DFT results

Within TASK, an O vacancy with 2 N in place of 2 O beside it near the interface of amorphous SiO2 on amorphous InGaZnO4 (model 2) (6.6 Å into the amorphous InGaZnO4 from interface 1) (remark: one site in one model; one charge is only metastable; the glass itself may hold the carrier; involves a charge at which two N have bonded as N2 or its anion; includes a wider rearrangement of the stack; an unsure charge correction; the same calculation in HSE06 missed its lab check) is found to have a transition level above valence band of amorphous InGaZnO4 (+6/+5) of 2.51 eV. near-interfacial V_O defect containing 2 added F atoms, a-HfO₂ on a-InGaZnO₄ (2.0 Å into the amorphous InGaZnO4 from interface 2) was studied in TASK (remark: one site in one model; a metastable level in HSE06; the glass itself may hold the carrier; the same calculation in HSE06 missed its lab check), where its transition level above valence band of amorphous InGaZnO4 (+1/0) equals 0.88 eV.